{"formula": "B2 TlCl", "case": "neutral missing chlorine atom (v_Cl), Cl-rich regime", "xc": "r²SCAN+rVV10", "defect formation energy [eV]": 3.47}
{"formula": "Li2SiO3", "sg": "Cmc2_1", "case": "neutral missing silicon atom (v_Si), Si-rich regime", "xc": "DFT-r2SCAN", "defect formation energy [eV]": 12.18}
{"formula": "Mn16Ba16O41", "sg": "C2/m", "case": "neutral missing oxygen atom (v_O), O-rich regime", "xc": "r²SCAN+U", "defect formation energy [eV]": 1.39}
{"formula": "Mn2BaO3", "sg": "Immm", "case": "neutral missing oxygen atom (v_O), O-rich regime", "xc": "r²SCAN+U", "defect formation energy [eV]": 5.29}
{"formula": "BaLaCuO4", "sg": "I4mm", "case": "neutral O vacancy, O-rich", "xc": "DFT-r2SCAN", "defect formation energy [eV]": 1.29}
{"formula": "ThNiN2", "sg": "P-42_1m", "case": "neutral missing nitrogen atom (v_N), N-rich regime", "xc": "DFT-r2SCAN", "defect formation energy [eV]": 0.99}
{"formula": "Cu2LaSrO6", "sg": "R32", "case": "neutral missing oxygen atom (v_O), O-rich regime", "xc": "DFT-r2SCAN", "defect formation energy [eV]": 0.18}
{"formula": "AlLiO2", "sg": "P-3m1", "case": "neutral missing aluminum atom (v_Al), Al-rich regime", "xc": "DFT-r2SCAN", "defect formation energy [eV]": 11.93}
{"formula": "FeMnSr2O6", "sg": "P4/mmm", "case": "neutral missing oxygen atom (v_O), O-rich regime", "xc": "r²SCAN+U", "defect formation energy [eV]": 0.48}
{"formula": "CuCa2N2", "sg": "I4/mmm", "case": "neutral missing nitrogen atom (v_N), N-rich regime", "xc": "DFT-r2SCAN", "defect formation energy [eV]": 1.02}
{"formula": "NaSbSe2", "sg": "C2/c", "case": "neutral missing selenium atom (v_Se), Se-rich regime", "xc": "r²SCAN+rVV10", "defect formation energy [eV]": 1.76}
{"formula": "CuKSe", "sg": "P6_3/mmc", "case": "neutral missing selenium atom (v_Se), Se-rich regime", "xc": "DFT-r2SCAN", "defect formation energy [eV]": 3.68}
{"formula": "Ag2Si2O5", "sg": "Pc", "case": "neutral missing silver atom (v_Ag), Ag-rich regime", "xc": "DFT-r2SCAN", "defect formation energy [eV]": 0.91}
{"formula": "sulvanite-type VCu3Se4", "case": "neutral missing selenium atom (Va_Se), Se-rich regime", "xc": "r²SCAN+rVV10", "defect formation energy [eV]": 3.61}
{"formula": "β-MnO2", "sg": "P42/mnm", "case": "neutral O vacancy, O-rich", "xc": "r²SCAN+U", "defect formation energy [eV]": 2.72}
{"formula": "Rb2CdHfO4", "sg": "P2/m", "case": "neutral Cd vacancy, Cd-rich", "xc": "DFT-r2SCAN", "defect formation energy [eV]": 4.57}
{"formula": "K4FeCrO8", "sg": "P21/m", "case": "neutral O vacancy, O-rich", "xc": "r²SCAN+U", "defect formation energy [eV]": 1.17}
{"formula": "Ac3SbSe3", "sg": "Cc", "case": "neutral Se vacancy, Se-rich", "xc": "r²SCAN+rVV10", "defect formation energy [eV]": 4.57}
{"formula": "Nb2NiAgSe6", "sg": "R3m", "case": "neutral missing selenium atom (v_Se), Se-rich regime", "xc": "r²SCAN+rVV10", "defect formation energy [eV]": 1.20}
{"formula": "beta-AlAgO2", "case": "neutral missing silver atom (v_Ag), Ag-rich regime", "xc": "DFT-r2SCAN", "defect formation energy [eV]": 1.30}
{"formula": "Si5O25As6", "sg": "R-3", "case": "neutral missing oxygen atom (v_O), O-rich regime", "xc": "DFT-r2SCAN", "defect formation energy [eV]": 2.27}
{"formula": "O1-CoO2", "sg": "P-3m1", "case": "neutral missing oxygen atom (v_O), O-rich regime", "xc": "r²SCAN+U", "defect formation energy [eV]": 1.73}
{"formula": "MnBi2O6", "sg": "P-31c", "case": "neutral missing oxygen atom (v_O), O-rich regime", "xc": "r²SCAN+U", "defect formation energy [eV]": 1.77}
{"formula": "CrHg2O5", "sg": "P-1", "case": "neutral missing oxygen atom (v_O), O-rich regime", "xc": "DFT-r2SCAN", "defect formation energy [eV]": 1.00}
{"formula": "BeLi2SiO4", "sg": "I-4", "case": "neutral missing silicon atom (v_Si), Si-rich regime", "xc": "DFT-PBEsol", "defect formation energy [eV]": 13.23}
{"formula": "alpha-NaFeO2", "sg": "R-3m", "case": "neutral O vacancy, O-rich", "xc": "r²SCAN+U", "defect formation energy [eV]": 4.43}
{"formula": "Al2MgGe2Se6", "sg": "I-42m", "case": "neutral missing germanium atom (v_Ge), Ge-rich regime", "xc": "r²SCAN+rVV10", "defect formation energy [eV]": 2.17}
{"formula": "K2Si4O9", "sg": "P6_3/m", "case": "neutral missing silicon atom (v_Si), Si-rich regime", "xc": "DFT-r2SCAN", "defect formation energy [eV]": 12.51}
{"formula": "Sr2CoO4", "sg": "I4/mmm", "case": "neutral O vacancy, O-rich", "xc": "r²SCAN+U", "defect formation energy [eV]": 1.23}
{"formula": "full-Heusler InNi2Sc", "case": "neutral missing nickel atom (v_Ni), Ni-rich regime", "xc": "DFT-r2SCAN", "defect formation energy [eV]": 0.36}
{"formula": "pure-silica chabazite (SiO2)", "case": "neutral missing silicon atom (v_Si), Si-rich regime", "xc": "DFT-r2SCAN", "defect formation energy [eV]": 14.98}